Computed values

A neutral Al interstitial in Al3N2As in P3m1 (48-atom cell) was studied in r2SCAN+SOC, where its density of states within about 0.4 eV of the Fermi level equals 0.117 states/eV per atom. Within r²SCAN, Co4PdNi2 in Cm is found to have a volume of 11.4 Å³ per atom. Within r²SCAN, Cr at the Mn position (CrMn) in MnNi$_{3}$S$_{4}$ in P$\bar{4}$3m (substitution level 1/4) is found to have a substitution energy of -0.33 eV. Within PET-MAD-S 1.6 (machine-learned potential), NbW$_{5}$CN$_{5}$ in Pm is found to have a formation energy of -0.38 eV per atom. Within GGA-PBEsol, the (001) facet of A15 Fe (film 9.4 angstroms in thickness) is found to have a density of states within about 0.2 eV of the Fermi level of 1.134 states/eV per atom, a spin polarisation near the Fermi level of 13.42 % and a largest spin moment on one atom of 2.873 μB. The (11$\bar{2}$0) facet of Ti$_{2}$RhN in R$\bar{3}$m (film 4.4 angstroms in thickness) was studied in r²SCAN, where its surface energy equals 2.46 J/m². Within r²SCAN, Mg$_{3}$CrN$_{4}$ in Pmn2$_{1}$ is found to have a lattice constant a of 6.556 Å, a lattice constant b of 5.678 Å and a lattice constant c of 5.147 Å. Measurements on YbAgGe (P-62m) find a C11 of 61.8 GPa (ZrNiAl type, single crystal, 4.2 K, ultrasonic phase comparison). YbAgGe in P$\bar{6}$2m was studied in GGA-PBEsol, where its density of states within about 0.4 eV of the Fermi level equals 4.107 states/eV per atom, its shear modulus (Hill average) equals 38.71 GPa, its Young's modulus (Hill average) equals 100.0 GPa, its elastic constant C11 equals 120.9 GPa, its elastic constant C12 equals 51.41 GPa and its elastic constant C13 equals 66.07 GPa. Within r2SCAN+SOC, a neutral Si vacancy defect (VSi) in YRh$_{2}$GaSi in P4/nmm (30-atom cell, chemical potentials of the pure elements) (remark: doubtful: it includes the strain energy of another functional's geometry) is found to have a formation energy of 3.17 eV. Within r2SCAN0, S at the O position (SO) (site 8 of 8) in MgCd$_{3}$Zn$_{4}$O$_{8}$ in Pm (substitution level 1/16) is found to have a theoretical widest gap near the Fermi level of 2.805 eV and a theoretical gap between filled and empty levels of 2.805 eV. The (11-20) surface of YScAl2N4 in R3m (4.7 Å film) was studied in r2SCAN+SOC, where its electron affinity equals 2.31 eV. Within r2SCAN-L, Pd$_{8}$AgTe$_{2}$ in C2/m is found to have a density of states within about 0.4 eV of the Fermi level of 0.525 states/eV per atom.